DFT results

According to WC, MgZnSiO4 in Cm has a formation energy per atom of -2.32 eV per atom.

According to WC, RbBeCl3 in Cmc21 (remark: doubtful: it includes the strain energy of another functional's geometry) has a formation energy per atom of -1.74 eV per atom.

According to r2SCAN, Cu3Pt2Ag4 in Fmm2 has a formation energy per atom of 0.01 eV per atom.

According to LDA, HfVO4 in Pmc2_1 (remark: doubtful: it includes the strain energy of another functional's geometry) has a formation energy per atom of -3.13 eV per atom.

According to PBEsol, a 2D form of strontium dithionate in R3 (1-layer slab) (remark: doubtful: it includes the strain energy of another functional's geometry) has a formation energy per atom of -1.70 eV per atom.

At the rMS-RPBEl level, AuSn2Bi in R-3m (remark: doubtful: it includes the strain energy of another functional's geometry) shows a formation energy per atom of -0.08 eV per atom.

At the r2SCAN level, Nb4BC7 in P-6m2 shows a formation energy per atom of 0.49 eV per atom.

According to PBEsol, LaSnO2Br in Fmm2 has a formation energy per atom of -2.40 eV per atom.

According to MS0, TiZn3 in P63/mmc (remark: doubtful: it includes the strain energy of another functional's geometry) has a formation energy per atom of -0.22 eV per atom.

According to r²SCAN+D3(BJ), AgGeSeS2 in C2/m has a formation energy per atom of -0.25 eV per atom.

According to r²SCAN+D4, In2AlTeSe2 in Cm (remark: doubtful: it includes the strain energy of another functional's geometry) has a formation energy per atom of -0.60 eV per atom.

According to HSE06+D3(BJ), IrNiSe4 in C2/m (remark: doubtful: it includes the strain energy of another functional's geometry) has a formation energy per atom of -0.36 eV per atom.

According to PBEsol, GaAlBAs3 in Cm has a formation energy per atom of -0.15 eV per atom.

At the r²SCAN+D3(BJ) level, SnGe2SSe5 in Cm shows a formation energy per atom of -0.27 eV per atom.

According to PET-OMat-S+D3(BJ) (machine-learned potential), a 2D form of AgGaP2S6 in C2 (1-layer slab) has a formation energy per atom of -0.35 eV per atom.

According to r2SCAN, Ni7Al3 in C2/m has a formation energy per atom of -0.46 eV per atom.